Calculated properties

crystal & symmetry & case & theory & remark & result \\
\hline
NiFe & Fmmm, orthorhombic & uniaxial strain ε = -1% along [100] & EAM (force field) & - & E$_{strain}$ 0.599 meV atom⁻¹; stress along the uniaxial loading direction (positive for tension) -1.656 GPa \\
TiSiO4 & Cmmm & -0.75% uniaxial strain along [100] & GGA-PBE & - & E$_{strain}$ 0.755 meV atom⁻¹; stress along the uniaxial loading direction (positive for tension) -3.079 GPa \\
TaNb$_{3}$Co$_{8}$ & P$\bar{4}$m2, tetragonal & biaxially strained by -2% in the (001) plane & MACE-MPA-0 (machine-learned potential) & - & E$_{strain}$ 9.474 meV atom⁻¹; mean in-plane stress (negative in compression) -6.111 GPa \\
rock salt hafnium(III) nitride & Fm$\bar{3}$m, cubic & under biaxial strain of -2.4% in the (001) plane, other dimensions fixed & PET-OMat-S (machine-learned potential) & - & E$_{strain}$ 29.29 meV atom⁻¹; mean in-plane stress (negative in compression) -18.17 GPa \\
HfTiN$_{2}$ & P4/mmm, tetragonal & uniaxial strain ε = -1.6% along [110] & PET-OMat-S (machine-learned potential) & - & E$_{strain}$ 4.272 meV atom⁻¹; stress along the uniaxial loading direction (positive for tension) -8.169 GPa \\
HfZr$_{3}$O$_{8}$ & C222, orthorhombic & biaxially strained by +3% in the (100) plane & LDA & - & E$_{strain}$ 13.09 meV atom⁻¹; mean in-plane stress (negative in compression) 5.196 GPa \\
Ru$_{7}$Ir$_{3}$ & P3m1, trigonal & under +3.38% shear between [11$\bar{2}$0] and [1$\bar{1}$00] & MACE-MPA-0 (machine-learned potential) & - & E$_{strain}$ 11.88 meV atom⁻¹; shearing stress (τ) 7.997 GPa \\
AsRuO$_{3}$ & R3m, rhombohedral & biaxially strained by -1.6% in the (0001) plane & PET-MAD-S 1.6 (machine-learned potential) & - & E$_{strain}$ 4.077 meV atom⁻¹; mean in-plane stress (negative in compression) -3.055 GPa \\
Ca3GeS & Imma & -3% uniaxial strain along [010] & LDA & - & E$_{strain}$ 4.273 meV atom⁻¹; stress along the uniaxial loading direction (positive for tension) -1.745 GPa \\
hcp Cd & P63/mmc & -1.5% biaxial strain in the (10-10) plane & GGA-PBEsol & doubtful & E$_{strain}$ 4.574 meV atom⁻¹ \\
ZrSnSSe$_{3}$ & - & ultrathin sheet, uniaxial ε = +2.4% along the shortest lattice translation & vdW-DF-C09 & - & E$_{strain}$ 3.677 meV atom⁻¹; uniaxial stress as force per unit width (positive for tension) 1.075 N/m \\
WMoN$_{2}$ & P3m1, trigonal & biaxially strained by +0.75% in the (0001) plane & PET-OMat-S (machine-learned potential) & - & E$_{strain}$ 1.854 meV atom⁻¹; mean in-plane stress (negative in compression) 3.819 GPa \\